DFT results

HISS gives manganese replacing silicon (MnSi) in sinoite (disilicon dinitride oxide) (N↑ − N↓ equivalent to 4 μB at q = -1 and 5 μB at q = -2) (remark: such values missed their lab check) a FWHM at 0 K of the luminescence from electron capture by a centre of charge -1 of 0.62 eV and a 0 K emission peak width (FWHM) for capture of a VBM hole by the -2 charge state of 0.60 eV.
r²SCAN gives Ge_Ga substitutional defect in the Ga core of a 60° full dislocation in gallium(III) arsenide (GaAs) in F-43m, No. 216 (Burgers vector 1/2⟨110⟩, line along ⟨110⟩, glide plane (111), core structure: glide set, with a 5/7 ring and a single period, one defect per 16.0 Å of line) a Ge nearest-neighbour distance at the dislocation core (q = -1) of 2.42 angstrom, a Löwdin Q(Ge), core site, charge state -1 of 0.03 e, a separation between the most favourable binding site and the centre of the dislocation core in charge state -1 of 1.0 angstrom and an excess Voronoi cell volume in the defect-free core at its preferred segregation site (charge state -1) of 16.6 %.
r²SCAN+rVV10 gives a C atom (in C4H13N2OSn; bonded to 3 H and N; one of 4 alike) of the adsorbed product of the step O-Sn(NMe2)3* + H2O → O-Sn(NMe2)2(OH)* + HNMe2 (earlier: Sn(NMe2)4 binds at O-H and loses NMe2 as HNMe2) on hydroxylated m-HfO2(-111) slab with 2.3 singly coordinated and 2.3 bridge-bonded OH groups per nm² of surface (surface coverage 0.76 nm⁻²) (remark: the product may have lower forms) a shortest C–H bond length of 1.09 angstrom, a maximum bond distance r_max(C–H) of 1.10 angstrom, a r(C-N) of 1.45 angstrom and a height z (z = 0 at the top heavy atom of the adsorbate-free surface) of 3.4 angstrom.
rev-vdW-DF2 predicts that the band of the C-H stretch of CH bonded to two C and Ru (5 modes per cell) at the reacting site before the step O-Ru(C5H5)* + H2O → O-Ru(OH)* + CpH (earlier: RuCp2 binds at O-H and loses Cp as CpH) on hydroxylated α-cristobalite SiO2(101) (single silanols, 4.9 OH/nm²) (supercell cross-section 1.6 nm²) (remark: such values missed their lab check in r2SCAN+rVV10) has a harmonic vibrational frequency (intensity-weighted average) of 3124 cm^-1.